Computed values

the reaction MoO(PhMe)* → MoO* + PhMe* on Mo(110); rev-vdW-DF2 (remark: the saddle has no imaginary mode on a rigid slab); transition-state Mo–C bond length for the bond being broken 2.71 Å; transition-state net Bader charge of the adsorbate -1.73 e; ZPE(TS) − ZPE(reactant state) 0.00 eV